Computed values

Bi2O(SO4)2 in P-1
functional: DFT-r2SCAN
CBM effective mass: 2.90 m0

SrCr(AsO4)2 in C2/m
functional: r2SCAN+U shifted to the HSE06 gap
n∞: 1.95
clamped-ion dielectric permittivity ε(∞): 3.79
n(589 nm): 2.06
long-wavelength birefringence: 0.191
Δn at 589 nm: 0.332
optical absorption edge at 1 μm⁻¹ (direct transitions only): 2.46 eV

CsLiPb2Br6 in R3
functional: r2SCAN+rVV10
effective mass of electrons in the (001) plane: 1.0 m0
c-axis electron effective mass: 0.48 m0

Ca3BiP in C2/c
functional: r2SCAN+rVV10 shifted to the HSE06 gap
theoretical absorption onset relative to the band gap: 0.09 eV
optical absorption edge at 10 μm⁻¹ (direct transitions only): 2.02 eV
optical absorption coefficient for vertical transitions at a wavelength of 589 nm: 11 per μm
ideal solar cell efficiency η (thickness L = 0.5 μm, direct absorption): 30.0 %

Ca2LaGeN in P4/mmm
functional: DFT-r2SCAN
optical dielectric constant (real part, 633 nm): 10
absorptive part ε2 of the complex permittivity for 633 nm light: 8.3

MgZrIn6 in P4/mmm
functional: DFT-r2SCAN
principal component of the electric field gradient at the magnesium site: -0.55 ×10²¹ V/m²
EFG asymmetry (Mg): 0.00
Mg quadrupolar coupling magnitude: 2.64 MHz
highest NQR transition frequency for Mg: 0.791 MHz
principal component of the electric field gradient at the zirconium site: 0.34 ×10²¹ V/m²
EFG asymmetry (Zr): 0.00

In2Ga3 in R-3m
functional: DFT-r2SCAN
principal component of the electric field gradient at the indium site: -10.1 ×10²¹ V/m²
EFG asymmetry (In): 0.00
In quadrupolar coupling magnitude: 189 MHz
highest NQR transition frequency for In: 31.5 MHz

NiAs-type CoSb
functional: DFT-HSE06
theoretical band gap: 0.00 eV

Hf3FeC in Cmcm
functional: DFT-r2SCAN
electronic DOS at the Fermi energy: 0.64 per eV per atom

TaNbO5 in Pnma
functional: DFT-r2SCAN
minimum tantalum–oxygen bond distance d_min: 1.83 angstrom
minimum niobium–oxygen bond distance d_min: 1.91 angstrom

La2PdGa8 in P4/mmm
functional: DFT-r2SCAN
⟨q_Bader⟩(La): 1.25 e
⟨q_Bader⟩(Pd): -0.93 e
⟨q_Bader⟩(Ga): -0.20 e

La2PtCuSi4 in Amm2
functional: DFT-r2SCAN
enthalpy of formation: -0.87 eV atom⁻¹

LaGaI4 in C2/m
functional: r2SCAN+rVV10
CBM effective mass: 1.90 m0

Ba3ZrSn2O9 in P-3m1
functional: DFT-r2SCAN
band-gap shift per unit pressure: 77.8 meV/GPa
theoretical hydrostatic deformation potential of the gap (dE_g/dlnV): -12.5 eV
theoretical aV (lowest direct gap): -13.1 eV
bulk modulus (K): 161 GPa

LaCuAgSi2 in I-4m2
functional: DFT-r2SCAN
atomic volume: 18.4 Å³ per atom

C12H32Se2Si4 in P-1
functional: r2SCAN+rVV10
shear modulus: 4.2 GPa
Young's modulus: 11.0 GPa
Poisson's ratio ν: 0.30
volumetric mass density: 1.48 g/cm³
bulk modulus (K): 8.9 GPa
Ranganathan–Ostoja-Starzewski anisotropy index: 3.8